Simulation summary

Compound	Space group	Theory	Formation energy [eV atom⁻¹]
Y2CN2O2	P63/mmc, no. 194	MACE-MPA-0 (machine-learned potential)	-2.29